First-principles data

GeTe (germanium telluride) (space group R3m), polar rhombohedral structure, in compression along [10-10], other stresses relaxed by r2SCAN meta-GGA (remark: past the first instability in r2SCAN) -> volumetric strain (expansion positive) under 24% compressive strain 0.8 %
the reaction Ru(chd)(CO)* → Ru(chd)* + CO* on Ru(10-11), chd: 1,3-cyclohexadiene by harmonic transition-state theory on r2SCAN+rVV10//rev-vdW-DF2 (remark: the same calculation in rev-vdW-DF2 missed its lab check on barriers; an adsorbate's ring lies on the surface, and has nearly left its metal; the barrier may be far too high, as the path may not begin at the reactant's lowest pose) -> log10 of the forward rate constant in s⁻¹ at 200 °C 6.6, log10 of the forward rate constant in s⁻¹ at 300 °C 7.8, log10 of the forward rate constant in s⁻¹ at 400 °C 8.6, log10 of the reverse reaction rate per site in s⁻¹ at unit coverages and 300 °C 9.7
4H-silicon carbide, Ir_Si, 4H polytype, charge 0, spin 1/2, on the hexagonal site of Si, about Cs symmetry, nucleus: Si with 4 C at 1.88 to 1.90 Å, 3.1 Å from the atom with the most spin, mean of 2 alike by HSE06 hybrid DFT -> Voronoi spin population of the atom 0.007 electrons, spin-up minus spin-down s occupation in the atom's PAW sphere 0.001 electrons, integrated p spin density inside the atomic PAW sphere 0.002 electrons
gaseous Ta(NtBu)(OH)2, name: (tert-butylimido)dihydroxotantalum by G0W0@ωB97X-D3(BJ)//ωB97X-D3(BJ) (remark: not checked against measurements) -> BE of occupied level 13 (levels counted from the highest, degeneracies grouped) 15.0 eV, BE of occupied level 14 (levels counted from the highest, degeneracies grouped) 15.2 eV, BE of occupied level 15 (levels counted from the highest, degeneracies grouped) 17.0 eV, BE of occupied level 16 (levels counted from the highest, degeneracies grouped) 17.6 eV, BE of occupied level 17 (levels counted from the highest, degeneracies grouped) 22.1 eV, BE of occupied level 18 (levels counted from the highest, degeneracies grouped) 22.5 eV
RuTi (space group Pm-3m), Cr_Ti, Δμi ≤ 0 and vacancy E_f ≥ 0 as the only bounds on the rich limits, no limits from other compounds by optB86b-vdW on r2SCAN geometries (remark: not checked against measurements) -> heat of solution of bulk chromium at the Ru-rich limit 0.55 eV, heat of solution of bulk chromium at the Ti-rich limit 2.08 eV
hydroxylated anatase TiO2(001), with 4.7 terminal OH per nm², C atom (in C8H19O3Ti; bonded to O and 3 C; one of 2 alike) of the adsorbed product of the step O-Ti(OtBu)3* + H2O → O-Ti(OH)(OtBu)2* + tBuOH (earlier: Ti(OtBu)4 binds at O-H and loses OtBu as tBuOH), coverage 0.78 per nm² by r2SCAN on r2SCAN+rVV10 geometries (remark: the real surface's full reconstruction is left out; the product may have lower forms) -> ground-state Bader charge of C 0.52 e, Bader charge on C in the core-hole state, including the charge of the hole -0.54 e, Bader electrons gained by the adsorbate upon core-hole creation (overestimates the charge transfer) 0.16
the reaction TiBr2* + H* → TiBr* + HBr* on Si/Ti-terminated C54-TiSi2(131) (axes a < b < c) by r2SCAN+rVV10//rev-vdW-DF2 (remark: this method puts whole depositions too far uphill) -> reaction energy with each species adsorbed separately 2.52 eV
Si vacancy with added 4 H near the interface of amorphous SiO2 on amorphous InGaZnO4, 1.8 Å into the a-SiO2 from interface 1 by HSE06 hybrid DFT (remark: one site in one model; shallow levels aren't counted; includes a wider rearrangement of the stack) -> most stable defect charge state with the Fermi energy at the amorphous InGaZnO4 valence-band edge 2 e, charge state of lowest formation energy at the conduction band minimum of amorphous InGaZnO4 0.00 e
amorphous In-Zn oxide (In:Zn = 1:2), O atom (bonded to 3 In and 1 Zn; 3.27 Å from the defect) at interstitial H (charge -1; as a hydroxyl; nearest metals Zn at 2.3 Å, Zn at 2.5 Å, In at 2.6 Å, In at 2.6 Å and In at 2.8 Å) by HSE06 on r2SCAN geometries (remark: such values missed their lab check; a learned potential made the glass; it may ionize in a larger cell; metals trap two of the electrons, and in HSE06 such forms are almost never as stable as charge +1; includes a lasting rearrangement of the glass) -> ¹⁷O quadrupolar coupling constant C_Q -0.75 MHz
clean Au(111), ordered monolayer of the alcohol C8H18O (R-OH → RO* + ½ H2, R = octyl), molecular coverage 4.58 nm⁻², 1 per periodic cell by optB88-vdW on rev-vdW-DF2 geometries (remark: not checked against measurements; without the herringbone reconstruction) -> monolayer formation energy per molecule from the uncoated substrate and the vapor (negative values favorable) -0.09 eV
Wulff-shaped particle of rock salt (Fm-3m) ZnO, with H2O at Δμ = -1.5 eV (relative to the free molecule, 0 K), neglecting all but bulk and surface energies by r2SCAN on r2SCAN+rVV10 geometries (remark: the same calculation in r2SCAN+rVV10 missed its lab check; rough under about 2 nm) -> equivalent sphere diameter below which it is more stable than the wurtzite (P63mc) phase (at that phase's density) 1.8 nm
substitutional N on the O site in amorphous Ga-Zn-O (Ga:Zn = 1:1), O site originally coordinated by two Ga (1.86, 1.87 Å) and one Zn (1.93 Å), Fermi level at the CBM, referenced to ½N2 and ½O2 by HISS (remark: a learned potential made the glass; not checked against measurements, and a related check on crystals missed; one site in one model) -> energy required to form the defect in charge state +1 7.34 eV, energy required to form the defect in charge state -1 3.15 eV